Computed values

Formula  Space group  System  Method  Calculated band gap [eV]  measured
C2H6N4Se2  P21/c  at 3 GPa  HSE06+D3  1.92  -
rhombohedral barium bismuthate  -  -  DFT-HSE06  0.98  -
LiAg<sub>2</sub>PS<sub>4</sub>  #121  -  HSE06@PBE  2.87  -
In<sub>2</sub>Ga<sub>3</sub>N<sub>3</sub>Sb<sub>2</sub>  #160  -  WC  0.00  -
C<sub>7</sub>H<sub>9</sub>N  #15  at 6 gigapascals  HSE06+D3  4.16  -
zinc metasilicate  #63  -  PBE0  5.56  -
Ge<sub>2</sub>Te  #63  -  DFT-r2SCAN  0.00  -
SrGa<sub>2</sub>AsPO<sub>7</sub>  #146  -  DFT-HSE06  5.02  -
MgIr<sub>2</sub>O<sub>6</sub>  #65  -  DFT (LDA)  0.00  -
Zn<sub>3</sub>P<sub>2</sub>O<sub>8</sub>  #2  -  B3PW91  5.47  -
Sr<sub>2</sub>Mn<sub>4</sub>GaSi<sub>3</sub>  #38  -  DFT-HSE06  0.00  -
Pd<sub>5</sub>Au  #12  -  DFT-PBEsol  0.00  -
Li<sub>3</sub>MoO<sub>3</sub>H<sub>3</sub>  #146  -  DFT-PBEsol  2.82  -
LiVOsSn  #216  in the LiNbOsSn lattice  r2SCANh  0.97  -
Ba<sub>2</sub>Sc<sub>2</sub>S<sub>5</sub>  #46  in the Ba<sub>2</sub>Lu<sub>2</sub>S<sub>5</sub> lattice  B3LYP  2.97  -
molybdenum digermanide  #180  ε<sub>biax</sub> = -0.75% in the (0001) plane  r2SCAN0  1.16  unstrained MoGe2 (phase not stated): band gap = 0 eV (metallic, no gap)